First-principles data

r2SCAN with semicore states gives an In atom (bonded to 6 O at 2.05 to 2.50 Å) in amorphous InGaZnO₄ cooled from the melt at 270 K/ps (no defects, quench #2) (remark: such values missed their lab check, which had only other elements; a learned potential made the glass) an indium-115 quadrupolar coupling C_Q of 218 MHz.